{"formula": "Cu2O", "sg": "Pn-3m", "case": "interstitial P", "xc": "HSE06", "remark": "this charge state isn't settled", "distance from the P atom to its nearest neighbour, O (charge +1) [Å]": 1.60, "distance from the P atom to its nearest neighbour, O (charge 0) [Å]": 1.61, "distance from the P atom to its nearest neighbour, O (charge -1) [Å]": 1.62}
{"formula": "the reaction MoO2Cl2* → MoOCl2* + O* on Mo(110) precovered with 8.0 Cl per nm²", "case": "1.12 nm² cell", "xc": "rev-vdW-DF2", "remark": "this method missed its lab check on clean surfaces' barriers; the saddle has no imaginary mode on a rigid slab; the layer rearranges into a higher form than its reference, and a lower one may exist", "energy of the transition state relative to the gas-phase reactant [eV]": -0.74, "energy of the transition state less that on the clean surface, both relative to the gas [eV]": 3.96}